| formula | system | theory | remark | built-in bias Vbi (TE minus BE electron barrier, D = 0) [V] |
|---|---|---|---|---|
| zero-bias MIM junction of FE Hf0.5Zr0.5O2(001) (Pca2_1) with Mo(110) on both sides | 8 cation planes thick, ordered alloy, bcc Mo strained to fit the film, abrupt single-domain model, polarization counted from cubic fluorite, with Ru in place of the metal of the electrode's first plane at its top interface | r²SCAN+rVV10 | not checked against measurements; an electrode reconstructed; such voltages were far off in lab checks, mostly with the wrong sign | 0.59 |
| a shorted capacitor of wurtzite Al0.67Sc0.33N (0001) between Mo(110) electrodes | 8 cation planes thick, ordered alloy with zigzag chains of the rarer cation, bcc Mo strained to fit the film, single domain, with Si in place of all the outermost cations at its top interface | PBEsol on r²SCAN+rVV10 geometries | not checked against measurements; an interface reacted; such voltages were far off in lab checks, mostly with the wrong sign | 0.18 |
| zero-bias MIM junction of FE ZrO2(001) (Pca2_1) with Mo(110) on both sides | 8 cation planes thick, bcc Mo strained to fit the film, abrupt single-domain model, polarization counted from cubic fluorite, with 1/2 N added for each outermost cation at its top interface | RPBE on r²SCAN+rVV10 geometries | not checked against measurements; such voltages were far off in lab checks, mostly with the wrong sign | -0.22 |
| zero-bias MIM junction of FE ZrO2(001) (Pca2_1) with W(110) on both sides | 8 cation planes thick, bcc W strained to fit the film, abrupt single-domain model, polarization counted from cubic fluorite, with 1 O removed for each outermost cation at its top interface | PBEsol on r²SCAN+rVV10 geometries | not checked against measurements; such voltages were far off in lab checks, mostly with the wrong sign | -0.70 |
| polar Pca2_1 Hf0.5Zr0.5O2(001) slab between two RuAl(110) electrodes held at the same potential | 8 cation planes thick, ordered alloy, CsCl-type RuAl strained to fit the film, abrupt single-domain model, polarization counted from cubic fluorite, with 1/2 O removed and 1/2 N added for each outermost cation at its top interface | TASK on r²SCAN+rVV10 geometries | not checked against measurements; such voltages were far off in lab checks, mostly with the wrong sign | 0.02 |
| a shorted capacitor of wurtzite Al0.67Sc0.33N (0001) between Ti-ended TiN(111) electrodes | 8 cation planes thick, ordered alloy with zigzag chains of the rarer cation, rock-salt TiN strained to fit the film, abrupt single-domain model, with Ru in place of the metal of the electrode's first plane at its top interface | r²SCAN+rVV10 | not checked against measurements; the electrode is strained by up to 5.6%; an electrode reconstructed; such voltages were far off in lab checks, mostly with the wrong sign | 0.55 |
| (0001)-oriented wurtzite Al0.67Sc0.33N between shorted (110)-oriented tungsten electrodes | 8 cation planes thick, ordered alloy with zigzag chains of the rarer cation, bcc W strained to fit the film, abrupt single-domain model, with 1/3 N removed for each outermost cation at its top interface | PBEsol on r²SCAN+rVV10 geometries | not checked against measurements; such voltages were far off in lab checks, mostly with the wrong sign | -0.17 |